formula  case  functional  remark  result
(101) face of alpha-cristobalite SiO2 carrying 4.9 hydroxyls per square nanometre as single silanols  C atom (in C13H17HfO; bonded to 3 H and C; one of 2 alike) of the adsorbed product of the step O-H* + Hf(MeCp)2Me(OMe) → O-Hf(MeCp)2(OMe)* + CH4, at a coverage of 0.61/nm²  HSE06 ΔSCF on r²SCAN+rVV10 geometries  not checked against measurements; the product may have lower forms  core-level C 1s binding-energy shift (relative to C bonded to 3 H and C in gaseous Hf(MeCp)2Me(OMe)) -0.22 eV
HfO2 (amorphous, 6.7 surface OH per nm²)  C atom (in C9H17N2Zr; bonded to 3 H and N; C-N 1.47 Å) of the adsorbed product of the step O-H* + ZrCp(NMe2)3 → O-Zr(C5H5)(NMe2)2* + HNMe2, at a coverage of 0.84/nm²  PBEsol ΔSCF on r²SCAN+rVV10 geometries  not checked against measurements; one small patch, and a learned potential made the glass; the product may have lower forms  core-level C 1s binding-energy shift (relative to C bonded to 3 H and N in gaseous ZrCp(NMe2)3) -0.82 eV